First-principles data

According to PBEsol, BaSrZnCd3Al2Si2 (P1) has a volume of 22.3 Å³/atom.